Computed values

| crystal | symmetry | method | highest long-lived on-site d-electron moment in the paramagnetic (PM) phase [μB] | instantaneous d-shell moment (maximum over sites) [μB] |
|---|---|---|---|---|
| MnAu3In | P21/m | PBEsol+DMFT | 3.875 | 3.959 |
| TiMnTe<sub>8</sub> | P422 | PBEsol+DMFT | 3.853 | 3.962 |